Calculated properties

| crystal | space group | system | method | result |
|---|---|---|---|---|
| In2Se (indium selenide) | P21/m, #11 | - | GGA-PBEsol | DOS within ~0.4 eV of E_F 0.304 states/eV per atom; VRH shear modulus G 18.92 GPa; polycrystalline Young's modulus (Hill) 48.82 GPa; isotropic Poisson ratio (VRH) 0.290; polycrystalline P-wave velocity 3.116 km/s; polycrystalline transverse sound velocity 1.694 km/s |
| TiCoSi (titanium cobalt silicide) | P-62m, #189 | Ag replacing Si (next to 3 Co and 6 Ti), 1 out of 9 | GGA-PBEsol | ΔE_sub 3.67 eV |